C1 In2 O1 (#156), substitutional nitrogen on the oxygen site (N$_{\mathrm{O}}$), site fraction 1/9 / DFT-r2SCAN / substitution energy 2.79 eV
vacancy-ordered double perovskite Cs$_2$PbCl$_6$ (111), t$_{film}$ = 18.8 Å / RPBE+D3(BJ) / EA 5.36 eV
Br1 Cl3 Cs2 Rb2 (#25), neutral rubidium interstitial (Rb$_{\mathrm{i}}$), biaxially strained by +0.8% in the (100) plane (tetragonal {110}), cell of 32 atoms / DFT-r2SCAN (remark: doubtful: the moment doesn't fit the electron count, so bands are partly filled on this k-mesh) / total spin moment per cell 0.750 μ_B / maximum site-projected spin moment 0.041 μ_B
ordered Sc$_{0.5}$Al$_{0.5}$N (110) (#123), t$_{film}$ = 6.4 Å / HSEsol / VBM depth below vacuum 4.31 eV
Cd1 Mg1 S4 Zn2 (11$\bar{2}$0) (#156), t$_{film}$ = 3.9 Å / PET-OMAD-S (machine-learned potential) / surface energy per unit area 0.39 J m-2
ordered CuCl$_{0.5}$Br$_{0.5}$ (010) (#26), t$_{film}$ = 13.2 Å / DFT-PBEsol / VBM depth below vacuum 5.21 eV
Pb3 S1 Te2 (#164) / DFT-PBEsol (remark: doubtful: it includes the strain energy of another functional's geometry) / formation enthalpy -0.41 eV per atom
tetradymite-type Sb$_2$SeTe$_2$, two-dimensional structure, number of layers: 2 / DFT (LDA) / VBM depth below vacuum 5.01 eV
Ba3 Hf1 O9 Zr2 (#164), substitutional strontium on the barium site (Sr$_{\mathrm{Ba}}$) (site 2 of 2), site fraction 1/6 / MS2 (remark: doubtful: it includes the strain energy of another functional's geometry) / substitution energy 0.30 eV
LiSc (P4/mmm), (110) surface, 12.5 Å film / WC / electronic density of states near the Fermi level (within about 0.2 eV) 1.425 states/eV per atom
Cu3 Pd2 (#166) / PET-OMat-S (machine-learned potential) / C$_{44}$ 49.07 GPa
Ag2 Ru1 (111) (#225), t$_{film}$ = 3.6 Å / DFT-PBE / surface energy per unit area 0.77 J m-2
Br1 Cl1 Cu1 Li1 (11$\bar{2}$0) (#156), t$_{film}$ = 3.9 Å / DFT-r2SCAN / calculated minimum direct band gap 2.850 eV
K2Na2OICl (I4mm) / DFT-r2SCAN / ΔE$_{mix}$ vs. I4/mmm K$_2$Na$_2$OI$_2$ and I4/mmm K$_2$Na$_2$OCl$_2$ 12.47 meV per atom
Hg2 S2 Te1 Zn1 (100) (#44), t$_{film}$ = 8.6 Å / DFT-r2SCAN / average nearest-neighbour interatomic distance 2.409 Å / height difference between the highest and lowest nuclei in the film 7.136 Å / shortest interatomic distance 2.261 Å
wurtzite InP (#186), neutral phosphorus interstitial (P$_{\mathrm{i}}$), 36-atom simulation cell, P-rich chemical potentials / DFT (LDA) (remark: doubtful: it includes the strain energy of another functional's geometry) / ΔE$_f$ 2.56 eV
Nb1 S4 W1 (#187), substitutional nitrogen on the sulfur site (N$_{\mathrm{S}}$) (next to 3 W), site fraction 1/16 / r²SCAN+rVV10 / electronic density of states near the Fermi level (within about 0.4 eV) 0.389 states/eV per atom
Mo1 W2 (001) (#69), t$_{film}$ = 20.0 Å / PW91 / surface energy per unit area 3.08 J m-2
Al1 Ga1 O6 Sc2 (#146) / SevenNet-0+D3(BJ) (machine-learned potential) / incompressibility 186 GPa
Fe1 Ru2 Sn1 (110) (#225), t$_{film}$ = 8.7 Å / DFT-PBEsol / surface energy per unit area 2.06 J m-2
HfO2 (P42/nmc), (100) surface, 14.4 Å film / HSE06@PBE / VBM depth below vacuum 7.09 eV
Cd2 Mg1 O6 Zn3 (#8), neutral oxygen interstitial (O$_{\mathrm{i}}$), supercell size: 36 atoms / HSE03 / calculated largest eigenvalue gap in the neighborhood of the Fermi level 2.024 eV / calculated occupied-unoccupied gap 2.024 eV
YZnAsO (P4/nmm) / MACE-MPA-0 (machine-learned potential) / formation enthalpy -1.87 eV per atom
Al2 Cl3 Ga2 P3 (100) (#5), t$_{film}$ = 15.4 Å / DFT-PBEsol / surface energy per unit area 0.49 J m-2